- YNiSn₂ (space group No. 63): r²SCAN imaginary part of the dielectric constant due to interband transitions at 3 eV 15, imaginary part of the dielectric constant due to interband transitions at 5 eV 10